Q: What does HSE give for the complex formed by Hf-site Sr and a missing O atom in monoclinic hafnium(IV) oxide in P21/c (charge state -1, total spin 1/2, O site with CN = 3 (avg. O–Hf 2.08 Å), point group ≈ C1)?
A: The sum of Hf atomic spin populations is 0.53 electrons, the sum of O atomic spin populations is 0.31 electrons and the sum of Sr atomic spin populations is 0.16 electrons.